hybrid DFT (HSE06) run on BaGeMoO5 in C2/c finished: size of the largest magnetic moment inside any molybdenum atomic sphere = 1.04 Bohr magnetons
hybrid DFT (HSE06) run on Na2CaCoO4 in I-4 finished: size of the largest magnetic moment inside any cobalt atomic sphere = 2.21 Bohr magnetons, size of the largest magnetic moment inside any oxygen atomic sphere = 0.12 Bohr magnetons